{"formula": "Al4InAs4Sb", "sg": "I-4m2, #119", "case": "at the lattice parameters of GaAl4As4Sb", "xc": "GGA-PBEsol", "remark": "without LO-TO splitting", "highest zone-center phonon [cm-1]": 379}
{"formula": "ZnPtSr", "sg": "P6_3/mmc, #194", "case": "at the lattice parameters of BaPtZn", "xc": "SevenNet-l3i5 (machine-learned potential)", "lowest optical phonon at the zone centre (negative if imaginary) [cm⁻¹]": 33.97}